DFT results

Compound & Symmetry & Case & Functional & Result \\
\hline
TiPd$_{4}$Al$_{3}$ & R$\bar{3}$m & Sn at the Al position ($\mathrm{Sn_{Al}}$) (site 1 of 2), 1/12 substitution & GGA-PBEsol & density of states within about 0.4 eV of the Fermi level 0.559 states/eV per atom \\
Hf$_{3}$Zr$_{2}$Ge$_{3}$ & P6$_{3}$/mcm & Ti at the Zr position ($\mathrm{Ti_{Zr}}$), 1/8 substitution & r2SCAN+SOC & density of states within about 0.4 eV of the Fermi level 0.489 states/eV per atom \\
Ti3AuAl2 & P4/mmm & neutral Al-on-Au antisite, 24-atom cell & r²SCAN & density of states within about 0.4 eV of the Fermi level 0.869 states/eV per atom \\
NbIr$_{3}$ & Pm$\bar{3}$m & Ag at the Nb position ($\mathrm{Ag_{Nb}}$), 25% Ag doping & r²SCAN & density of states within about 0.4 eV of the Fermi level 0.683 states/eV per atom \\
Sr2Pd3InGe4 & C222 & Al substituting for Ge (site 2 of 3), 1 in 12 & MS0 & density of states within about 0.4 eV of the Fermi level 0.410 states/eV per atom \\
La3IrO7 & Cmcm & - & BLYP & density of states within about 0.4 eV of the Fermi level 0.434 states/eV per atom; spin polarisation near the Fermi level -29.51 %; largest spin moment on one atom 0.844 μB \\
Hf5TaC4N2 & P-3m1 & - & r²SCAN & density of states within about 0.4 eV of the Fermi level 0.177 states/eV per atom \\
Co$_{2}$NiAl & P4/mmm & - & r²SCAN & density of states within about 0.4 eV of the Fermi level 0.702 states/eV per atom; spin polarisation near the Fermi level -60.80 %; largest spin moment on one atom 1.681 μB \\